VCu2Au3 (P4/mmm) was studied in r2SCAN, where its ρλ product along the least favorable axis equals 22.3 ×10⁻¹⁶ Ω m².
V4O7F5 (P1) was studied in r²SCAN+U, where its CBM effective mass equals 2.70 mₑ.
Within r2SCAN, Ni3Ir (P6_3/mmc) is found to have an ε_2^inter(0.5 eV) of 83, an ε_2^inter(0.75 eV) of 56, an ε_2^inter(1 eV) of 48, an ε_2^inter(1.25 eV) of 47, an ε_2^inter(1.5 eV) of 45 and an ε_2^inter(2 eV) of 28.
Within r2SCAN, Mg2NiGa (P6_3/mmc) is found to have a small-sphere absorption in water over the 400–700 nm range of 15 μm²/μm³ and a small-sphere absorption in water over the 700–1350 nm range of 4.0 μm²/μm³.
Within r2SCAN, FeNiPd (I4mm) is found to have a bare Drude plasma energy of 6.54 eV, an unscreened plasma energy (minimum over polarisation directions) of 5.68 eV, a −ε′/ε″ (633 nm) of 0.44, an α_s (opaque sample) of 31 %, a VLT (10 nm film) of 20 % and a hyperbolic bandwidth of 0.00 eV.
C13H14N2 (P-1) was studied in r²SCAN+rVV10, where its C 2p electron count per atom (filled states) equals 2.8, its occupied C 2p band center relative to the valence band maximum equals -5.24 eV, its H 1s electron count per atom (filled states) equals 0.7, its occupied H 1s band center relative to the valence band maximum equals -5.97 eV, its N 2p electron count per atom (filled states) equals 3.7 and its occupied N 2p band center relative to the valence band maximum equals -5.01 eV.
Within r²SCAN+U, CaYMn2O6 (Pmc2_1) is found to have a ρλ product along the least favorable axis of 40.6 ×10⁻¹⁶ Ω m² and a spin polarization of the current of 100 %.
Within r2SCAN, FePt (I4_1/amd) is found to have a density of states at the Fermi level with spin-orbit coupling of 0.72 per eV per atom and a spin-orbit-corrected cohesive energy E_coh of 5.14 eV/atom.
Within r2SCAN, Mg8Pd2In (C2/m) (remark: metallic, and in good metals electrons carry most of the heat) is found to have a B/G of 2.03, a longitudinal elastic wave velocity (v_l) of 4.72 km s⁻¹, a shear wave velocity of 2.57 km s⁻¹, a mean sound speed of 2.87 km s⁻¹, a characteristic Debye temperature Θ of 316 K and a minimal lattice thermal conductivity (k_min) of 0.75 W/mK.
Within r2SCAN, Mg2Ni2PtZn5 (P4/mbm) is found to have a real part of the dielectric function at 633 nm of -6.3 and an optical dielectric constant (imaginary part, 633 nm) of 19.
C8H20AuF6N4P (C2/m) was studied in r²SCAN+rVV10, where its N 2p electron count per atom (filled states) equals 3.4, its occupied N 2p band center relative to the valence band maximum equals -5.10 eV, its H 1s electron count per atom (filled states) equals 0.7, its occupied H 1s band center relative to the valence band maximum equals -5.46 eV, its Au 5d electron count per atom (filled states) equals 9.5 and its occupied Au 5d band center relative to the valence band maximum equals -1.97 eV.
Fr3Au4 (Cmcm) was studied in r2SCAN, where its average Bader volume of Fr equals 40.5 Å3 and its average Bader volume of Au equals 31.2 Å3.
TlAc2OsO8 (P-1) was studied in r2SCAN, where its electron effective mass m_e* at 3° from a equals 1.2 mₑ, its electron effective mass at 5° from the normal to the ac plane equals 3.4 mₑ and its electron effective mass at 4° from c* equals 17 mₑ.
Within r2SCAN, LaSc2Al (P4/mmm) is found to have an Al 3p electron count per atom (filled states) of 2.5 and an aluminum 3p band centre (filled states only, Fermi level at zero) of -2.29 eV.
Within r2SCAN, olivine-type NaYbGeO4 is found to have an Yb 5d electron count per atom (filled states) of 1.1, an occupied Yb 5d band center relative to the valence band maximum of -2.94 eV, an Yb 4f electron count per atom (filled states) of 13, an occupied Yb 4f band center relative to the valence band maximum of -1.34 eV, a Ge 4s electron count per atom (filled states) of 0.5 and an occupied Ge 4s band center relative to the valence band maximum of -6.76 eV.
Within HSE06, K2PmSmTe4 (P2/m) (remark: 4f levels left out) is found to have a theoretical direct gap E_g^dir of 1.86 eV, a theoretical electronic band gap E_g with SOC included of 1.57 eV and a theoretical smallest direct gap including spin–orbit coupling (SOC) of 1.57 eV.